Crystal  Case  Theory  Remark  Result
Au on W's site in amorphous W2N  mean over sites  r2SCAN  not checked against measurements; a learned potential made the glass; sites were chosen for an easy hop of the host's atom  E_b(solute–V_W), neighbouring pair, positive for attraction 0.12 eV
Mo-for-W substitution in amorphous Ru₄₆W₂₈N₂₆  mean over sites  PBEsol on r2SCAN geometries  not checked against measurements; a learned potential made the glass; only 2 sites gave a value; sites were chosen for an easy hop of the host's atom  E_b(solute–V_W), neighbouring pair, positive for attraction -0.04 eV; barrier to jump into a neighbouring W vacancy 1.09 eV; Q − Q_self for the vacancy hop, with W as the self-diffusing atom (barrier difference less binding) -0.16 eV
Ir on W's site in amorphous WSi2  mean over sites  RPBE on r2SCAN geometries  not checked against measurements; a learned potential made the glass; sites were chosen for an easy hop of the host's atom  E_b(solute–V_W), neighbouring pair, positive for attraction 0.43 eV; barrier to jump into a neighbouring W vacancy 1.76 eV; Q − Q_self for the vacancy hop, with W as the self-diffusing atom (barrier difference less binding) -0.91 eV
Rh-for-W substitution in amorphous W₂C  mean over sites  RPBE on r2SCAN geometries  not checked against measurements; a learned potential made the glass; sites were chosen for an easy hop of the host's atom  E_b(solute–V_W), neighbouring pair, positive for attraction -0.11 eV; barrier to jump into a neighbouring W vacancy 0.39 eV; Q − Q_self for the vacancy hop, with W as the self-diffusing atom (barrier difference less binding) -0.31 eV
La on W's site in amorphous W2N  mean over sites  RPBE on r2SCAN geometries  not checked against measurements; a learned potential made the glass; only 1 site gave a value; sites were chosen for an easy hop of the host's atom  E_b(solute–V_W), neighbouring pair, positive for attraction 1.39 eV
Sn on W's site in amorphous WN  mean over sites  r2SCAN  not checked against measurements; a learned potential made the glass; only 2 sites gave a value; sites were chosen for an easy hop of the host's atom  E_b(solute–V_W), neighbouring pair, positive for attraction 0.53 eV; Q − Q_self for the vacancy hop, with W as the self-diffusing atom (barrier difference less binding) -1.40 eV
In-for-W substitution in amorphous WN  mean over sites  PBEsol on r2SCAN geometries  not checked against measurements; a learned potential made the glass; only 1 site gave a value; sites were chosen for an easy hop of the host's atom  E_b(solute–V_W), neighbouring pair, positive for attraction 0.65 eV; Q − Q_self for the vacancy hop, with W as the self-diffusing atom (barrier difference less binding) -1.99 eV
Sb-for-W substitution in amorphous W₂N  mean over sites  RPBE on r2SCAN geometries  not checked against measurements; a learned potential made the glass; sites were chosen for an easy hop of the host's atom  E_b(solute–V_W), neighbouring pair, positive for attraction 0.71 eV